Computed values

With PBEsol, we obtain for Co4GeSi3 [P21] (+1.2% uniaxial strain along [010]) a theoretical electronic band gap of 0.00 eV.

With PBE, we obtain for Ta5NbC6 [P-6] (at 1.5 GPa) a cell length a of 5.293 Å, a c-axis lattice parameter of 6.027 Å, a density ρ of 12.15 g/cm³, a ⟨d$_{NN}$⟩ of 2.167 Å, a smallest first-neighbour distance of niobium of 2.215 Å and a maximum first-shell Nb–neighbour separation r$_{max}$ of 2.215 Å.

Calculations on ordered Mg$_{0.5}$Zn$_{0.5}$O [C2] with SevenNet-l3i5 (machine-learned potential) yield a ΔE vs. C2/m order of 1.110 meV/atom.

With SevenNet-0 (machine-learned potential), we obtain for Hf$_6$TaC$_7$ [R$\bar{3}$m] an isotropic shear modulus μ (Hill approximation) of 145.8 GPa, an isotropic Young's modulus in the Voigt–Reuss–Hill (VRH) scheme of 368.7 GPa, an elastic tensor component C$_{11}$ of 443.5 GPa, an elastic tensor component C$_{12}$ of 152.8 GPa, an elastic tensor component C$_{13}$ of 186.3 GPa and an elastic tensor component C$_{33}$ of 412.6 GPa.